Computed values

compound; space group; case; method; remark; relaxation energy in charge state +2, from the equilibrium geometry of charge state +1 [eV]; electron–phonon coupling strength (Huang–Rhys factor) in charge state +2, from the geometry of charge state +1
CaF2; Fm-3m; O on F's site, net spin 1 μB at charge +2 and 0 μB at charge +1; HSE06; "from an extrapolated curve; such values missed their lab check"; 1.92; 55